## Pt$_3$Co(110) surface (Pmmm), 8.8 Å thick layer
PBEsol+SOC results
remark: doubtful: it includes the strain energy of another functional's geometry
specific surface energy: 1.9 J/m²

## CoMnGe(10-10) surface (P6$_3$/mmc), 13.9 Å thick layer
LDA results
remark: doubtful: it includes the strain energy of another functional's geometry
specific surface energy: 2.5 J/m²

## YNbN2 (P63/mmc), (11-20) surface, 6.3 Å film
HISS results
remark: doubtful: it includes the strain energy of another functional's geometry
specific surface energy: 2.5 J/m²

## Y2PdGe (P21/m), (010) surface, 12.8 Å film
PBEsol results
specific surface energy: 1.4 J/m²

## SnNbTa(100) surface (I4mm), 5.3 Å thick layer
SevenNet-l3i5 (machine-learned potential) results
specific surface energy: 1.5 J/m²

## SmOF (samarium oxyfluoride) (Pnma), (010) surface, 3.7 Å thick layer
PBEsol results
specific surface energy: 0.6 J/m²

## Ag$_2$BaGeS$_4$(001) surface (I222), 4.0 Å thick layer
LDA results
remark: doubtful: it includes the strain energy of another functional's geometry
specific surface energy: 0.5 J/m²

## TaTi2SiC4 (P3m1), (11-20) surface, 6.5 Å film
r2SCAN+D3(BJ) results
specific surface energy: 2.3 J/m²

## VMo4Ir5 (P4/mmm), (101) surface, 10.8 Å film
r2SCAN results
specific surface energy: 3.1 J/m²

## Ag$_4$HfSc(110) surface (P4/mmm), 9.9 Å thick layer
LDA results
remark: doubtful: it includes the strain energy of another functional's geometry
specific surface energy: 1.7 J/m²

## SnZnCa(110) surface (F-43m), 7.0 Å thick layer
optB88-vdW results
remark: doubtful: it includes the strain energy of another functional's geometry
specific surface energy: 0.9 J/m²

## CuNiSbS3 (P212121), (010) surface, 7.4 Å film
PBEsol results
specific surface energy: 0.7 J/m²

## Pt$_2$Ir$_2$La$_2$P$_3$(100) surface (I-4m2), 8.2 Å thick layer
HISS results
remark: doubtful: it includes the strain energy of another functional's geometry
specific surface energy: 1.7 J/m²

## AuPtScMg(110) surface (F-43m), 9.2 Å thick layer
r2SCAN+SOC results
specific surface energy: 1.2 J/m²

## ZnRhHf$_2$(110) surface (P4/mmm), 11.6 Å thick layer
PBEsol results
specific surface energy: 1.9 J/m²

## SnCd$_2$GeAs$_4$(100) surface (I-4), 15.1 Å thick layer
rev-vdW-DF2 results
remark: doubtful: it includes the strain energy of another functional's geometry
specific surface energy: 0.7 J/m²

## Sn$_4$Cu$_2$Pd(10-11) surface (R-3m), 3.7 Å thick layer
MACE-MPA-0 (machine-learned potential) results
specific surface energy: 0.5 J/m²

## GaIn$_2$ScN$_4$(010) surface (C2/m), 4.8 Å thick layer
PET-MAD-S 1.6 (machine-learned potential) results
specific surface energy: 2.3 J/m²

## GeSi$_5$C$_2$(11-20) surface (P3m1), 6.7 Å thick layer
mBEEF results
remark: doubtful: it includes the strain energy of another functional's geometry
specific surface energy: 0.6 J/m²

## Sn$_5$Ag(010) surface (Cmmm), 7.3 Å thick layer
PBEsol results
specific surface energy: 0.4 J/m²

## Sb2OS2 (Cmc21), (100) surface, 7.7 Å film
PBEsol results
specific surface energy: 0.3 J/m²

## NiPtSr$_2$O$_6$(11-20) surface (R-3), 11.1 Å thick layer
PET-OMAD-S (machine-learned potential) results
specific surface energy: 1.0 J/m²

## L12 Ni$_3$Ge(311) surface, 4.3 Å thick layer
WC results
remark: doubtful: it includes the strain energy of another functional's geometry
specific surface energy: 2.4 J/m²

## Au$_3$GeSb(010) surface (P-1), 6.2 Å thick layer
r2SCAN results
remark: doubtful
specific surface energy: 0.4 J/m²